DFT results

Calculations on oxygen vacancy near the a-HfO₂/a-Al₂O₃ interface (3.0 Å into the amorphous HfO2 from interface 1, at a site bonded to 3 Hf, Fermi level at the VBM of amorphous HfO2, against O2 molecules) with r²SCAN (remark: one site in one model; not checked against measurements) yield a formation energy (charge +1) of 3.25 eV and a formation energy (charge 0) of 6.39 eV. With HISS, we obtain for an As vacancy in zinc blende aluminium arsenide (F-43m) (net spin 0 μB at charge +1 and 1 μB at charge 0) (remark: one charge is never the lowest (negative U)) a mass-weighted displacement ΔQ between the charge states (+1/0) of 4.85 amu^½ Å and a largest displacement of an atom between the charge states (+1/0) of 0.30 Å.